Calculated properties

Formula; Symmetry; System; Method; Remark; Formation energy [eV per atom]
ScPtGa; Pnma, no. 62; -; LDA; doubtful: it includes the strain energy of another functional's geometry; -1.08
double perovskite Ca2AlTaO6; -; -; rev-vdW-DF2; doubtful: it includes the strain energy of another functional's geometry; -3.34
ordered Hg0.75Zn0.25S; Cm, no. 8; -; SCAN+rVV10; doubtful: it includes the strain energy of another functional's geometry; -0.37
CaPS3; C2/m, no. 12; -; r2SCAN+D3(BJ); -; -1.26
Ca2PdPtO6; P312, no. 149; -; r2SCAN; -; -1.68
TiNiCu2; P2_1/m, no. 11; -; r2SCAN; -; -0.14
BaEu3Ti4O10; I4/mmm; -; HSE06; doubtful: it includes the strain energy of another functional's geometry; -2.95
Ag2NiGaF8; Cmmm, no. 65; -; HSE06; doubtful: it includes the strain energy of another functional's geometry; -1.97
IrCoNi2Al4; I4mm, no. 107; -; PBEsol; -; -0.70
CaAu3Zn3; P63/m; -; HSE06; doubtful: it includes the strain energy of another functional's geometry; -0.36
CaMgAuAl; C2/m, no. 12; -; PBEsol+D3(BJ); doubtful: it includes the strain energy of another functional's geometry; -0.52
Ti10TaNb; C2/m; -; TPSS; doubtful: it includes the strain energy of another functional's geometry; 0.08
Co11Cu3; P-6m2, no. 187; -; MACE-MPA-0 (machine-learned potential); -; 0.05
Rh2AgAu3Zn6; I4mm, no. 107; -; r2SCAN+SOC; -; -0.30
RbKAuBr4; Pmmm, no. 47; -; PBEsol; -; -1.20
chalcopyrite BeSiP2; -; -; MACE-MPA-0+D3(BJ) (machine-learned potential); -; -0.40
Hf2TaS5Te; Cm; sheet, 1 layer; rVV10; -; -1.24
MgMo2Si2; P4/mbm; -; r2SCAN; -; -0.35
Rb2PdH2; I4/mmm; -; r2SCAN; -; -0.29
W4Mn; I4/m, no. 87; -; PBEsol; -; 0.11
PtCo2Rh3Al6; Cmmm, no. 65; -; HSE06; doubtful: it includes the strain energy of another functional's geometry; -1.05
MgTa2Se2S2; Pnnm, no. 58; -; PBEsol; -; -1.11
ZrNb4VIr2; P-4m2, no. 115; -; r2SCAN; -; -0.47
La4YSe5; I4/m, no. 87; -; HSE06; doubtful: it includes the strain energy of another functional's geometry; -2.15